First-principles data

## N on O's site in a stack of orthorhombic Hf0.5Zr0.5O2 between W(001) electrodes with 6.0 more O per nm², mixed Hf/W site (1 Hf, 2 W), 1.3 Å from the electrode's outermost plane at interface 2, 7.5×10¹³ cm⁻²
r2SCAN meta-GGA results
remark: one site in one model
Bader electron transfer from the defect to the electrode: -0.21
N–W bond length, the shortest bond of the N atom: 1.94 Å
Bader charge of the N atom: -1.50 e

## F on O's site in a stack of amorphous Al2O3 between W(110) electrodes with 6.2 more O per nm², in the a-Al2O3 dielectric, 8.6 Å from the terminating plane of the electrode at interface 1, first shell of 3 Al, density per area 8.8×10¹³ cm⁻²
HSE06 hybrid DFT results
remark: one site in one model; unstable Bader basins
Bader electron transfer from the defect to the electrode: 0.47
Bader charge of the F atom: -0.93 e

## La-for-Hf substitution in the Ti3AlC(001)/a-HfO2/Ti3AlC(001) stack, in the a-HfO2 dielectric, 9.3 Å from the terminating plane of the electrode at interface 1, first shell of 7 O, density per area 7.2×10¹³ cm⁻²
r2SCAN meta-GGA results
remark: one site in one model
Bader electron transfer from the defect to the electrode: -0.07
Bader charge of the La atom: 2.12 e
La–O bond length, the shortest bond of the La atom: 2.26 Å

## N-for-O substitution in a monoclinic HfO2(010) stack with TiN(001) electrodes on both sides, mixed Hf/Ti site (3 Hf, 1 Ti), 2.1 Å from the electrode's outermost plane at interface 1, 9.4×10¹³ cm⁻²
LAK results
remark: one site in one model; includes another atom's leaving its site
Bader electron transfer from the defect to the electrode: -0.39
Bader charge of the N atom: -1.62 e

## interstitial O in a stack of orthorhombic Hf0.5Zr0.5O2 between TiN(111) electrodes with 5.6 more O per nm², at interface 2, 1.5 Å away from the last atomic plane of the electrode, 6.3×10¹³ cm⁻²
DFT (PBEsol) results
remark: one site in one model; the defect moves or rebonds away from this site
Bader electron transfer from the defect to the electrode: -0.55
Bader charge of the O atom: -1.29 e

## substitutional N on the O site in the Pt(111)/m-HfO2(010)/Pt(111) metal–insulator–metal stack, mixed Hf/Pt site (2 Hf, 1 Pt), 1.3 Å from the electrode's outermost plane at interface 1, 9.4×10¹³ cm⁻²
r2SCAN meta-GGA results
remark: one site in one model; the defect moves or rebonds away from this site
Bader electron transfer from the defect to the electrode: -0.03
N–Pt bond length, the shortest bond of the N atom: 2 Å
Bader charge of the N atom: -1.01 e

## substitutional C at the O site in an amorphous HfO2 stack between TaN(001) electrodes with 4.8 extra O/nm², mixed Hf/Ta site (2 Hf, 1 Ta), 2.0 Å from the electrode's outermost plane at interface 1, 8.0×10¹³ cm⁻²
DFT (PBEsol) results
remark: one site in one model
Bader electron transfer from the defect to the electrode: -0.52
Bader charge of the C atom: -1.60 e

## interstitial nitrogen in a stack of amorphous Al2O3 sandwiched between Ru(0001) electrodes, at interface 1, 1.1 Å away from the last atomic plane of the electrode, 10.5×10¹³ cm⁻²
LAK results
remark: one site in one model
Bader electron transfer from the defect to the electrode: -0.88
Bader charge of the N atom: -0.98 e

## O vacancy in amorphous HfO2 stack with W(110) electrodes, mixed Hf/W site (1 Hf, 3 W), 1.2 Å from the electrode's outermost plane at interface 1, 8.8×10¹³ cm⁻²
HSE06 hybrid DFT results
remark: one site in one model
Bader electron transfer from the defect to the electrode: 1.04

## N on O's site in a stack of amorphous Al2O3 between TaN(001) electrodes, 2.1 Å from the electrode's outer plane at interface 1, at a site bonded to 2 Al + 1 Ta, 8.0×10¹³ per cm²
r2SCAN meta-GGA results
remark: one site in one model
Bader electron transfer from the defect to the electrode: -0.46
N–Al bond length, the shortest bond of the N atom: 1.88 Å
Bader charge of the N atom: -2.15 e

## B_i in the Mo(110)/a-Al2O3/Mo(110) stack with 6.2 excess O per nm², at interface 1, 1.2 Å away from the last atomic plane of the electrode, 8.9×10¹³ cm⁻²
DFT (PBEsol) results
remark: one site in one model
Bader electron transfer from the defect to the electrode: 0.29
Bader charge of the B atom: 0.39 e

## interstitial N in a stack of amorphous HfO2 between Ru(0001) electrodes, 1.0 Å from the electrode's outer plane at interface 1, 10.5×10¹³ per cm²
LAK results
remark: one site in one model
Bader electron transfer from the defect to the electrode: -1.15
Bader charge of the N atom: -1.25 e

## O_i in a TiN(001)/a-ZrO2/TiN(001) stack with 5.2 extra O atoms/nm², at interface 2, 1.7 Å away from the last atomic plane of the electrode, 8.6×10¹³ cm⁻²
LAK results
remark: one site in one model
Bader electron transfer from the defect to the electrode: -1.02
Bader charge of the O atom: -1.19 e

## an O vacancy in a stack of amorphous SiO2 between Ru(0001) electrodes with 1.1 more O per nm², 2.0 Å from the electrode's outer plane at interface 1, at a site bonded to 1 Ru + 1 Si, 10.5×10¹³ per cm²
HSE06 hybrid DFT results
remark: one site in one model; run without spin
Bader electron transfer from the defect to the electrode: 0.56

## an O vacancy in a stack of amorphous Al2O3 between TiN(001) electrodes, 5.3 Å from the electrode's outer plane at interface 2, in the amorphous Al2O3, at a site bonded to 3 Al, 8.6×10¹³ per cm²
r2SCAN meta-GGA results
remark: one site in one model; unstable Bader basins
Bader electron transfer from the defect to the electrode: -0.02

## Ta on Si's site in a stack of amorphous SiO2 between TaN(001) electrodes with 4.0 more O per nm², 2.2 Å from the electrode's outer plane at interface 1, at a site bonded to 4 O, 8.0×10¹³ per cm²
LAK results
remark: one site in one model; the defect moves or rebonds away from this site; includes another atom's leaving its site
Bader electron transfer from the defect to the electrode: 0.55
Bader charge of the Ta atom: 3.05 e

## O vacancy in an a-Ta2O5 stack contacted on both sides by TiN(001) electrodes, in the a-Ta2O5 dielectric, 5.1 Å from the terminating plane of the electrode at interface 1, first shell of 3 Ta, density per area 8.6×10¹³ cm⁻²
r2SCAN meta-GGA results
remark: one site in one model
Bader electron transfer from the defect to the electrode: 0.69
shortest Ta···Ta distance across the vacancy site: 3.73 Å

## N interstitial in a stack of monoclinic HfO2(010) between two Mo(110) electrodes, at interface 1, 1.4 Å away from the last atomic plane of the electrode, 9.4×10¹³ cm⁻²
r2SCAN meta-GGA results
remark: one site in one model
Bader electron transfer from the defect to the electrode: -1.23
N–Mo bond length, the shortest bond of the N atom: 2.12 Å
Bader charge of the N atom: -1.65 e

## substitutional C at the O site in an amorphous SiO2 stack between TiN(001) electrodes with 1.7 extra O/nm², mixed Si/Ti site (2 Si, 1 Ti), 2.7 Å from the electrode's outermost plane at interface 1, 8.6×10¹³ cm⁻²
HSE06 hybrid DFT results
remark: one site in one model; the defect moves or rebonds away from this site; includes another atom's leaving its site
Bader electron transfer from the defect to the electrode: -1.01
Bader charge of the C atom: -2.80 e